Computed values

Calculations on Sr2CaICl5 [Pca2_1, No. 29] with r²SCAN+rVV10 yield a low-frequency dielectric constant of 8.7.
With r²SCAN, we obtain for CsAgCl2 [R-3m, No. 166] a low-frequency dielectric constant of 8.5.
Calculations on CaI3(SCN) [Pmn2_1, No. 31] with r²SCAN+rVV10 yield a low-frequency dielectric constant of 18.0.
Calculations on ZrSn2O6 [Pnnm] with r²SCAN yield a low-frequency dielectric constant of 15.7.
Calculations on Ga4SnS4 [Pa-3, No. 205] with r²SCAN+rVV10 yield a low-frequency dielectric constant of 11.2.
With HSE, we obtain for Y2(CO3)3 [Cm, No. 8] a low-frequency dielectric constant of 10.4.
Calculations on TiSnO4 [P2/c] with r²SCAN yield a low-frequency dielectric constant of 25.7.
Calculations on BaBC3N3 [R-3c, No. 167] with r²SCAN yield a low-frequency dielectric constant of 8.9.
With HSE, we obtain for NaLi2Sb [Fm-3m] a low-frequency dielectric constant of 15.6.
Calculations on Li2HfO3 [C2/c] with r²SCAN yield a low-frequency dielectric constant of 28.7.
With r²SCAN, we obtain for KTaW2O9 [Cm, No. 8] a low-frequency dielectric constant of 38.4.
Calculations on DyGaO3 [P6_3cm, No. 185] with r²SCAN yield a low-frequency dielectric constant of 12.3.
Calculations on KNO3 [C2/c, No. 15] with r²SCAN yield a low-frequency dielectric constant of 5.0. In the lab, KNO3 (Pnma) shows a static permittivity of 5 (293 K).
Calculations on CsBrO3 [R3m, No. 160] with r²SCAN yield a low-frequency dielectric constant of 5.6.
Calculations on BaLa2ZnO5 [I4/mcm, No. 140] with r²SCAN yield a low-frequency dielectric constant of 31.0. In experiments on BaLa2ZnO5 (I4/mcm), the static permittivity is 20.3 (ceramic, at microwave frequency).
Calculations on Ca2MgN2 [Cmc21] with r²SCAN yield a low-frequency dielectric constant of 17.8.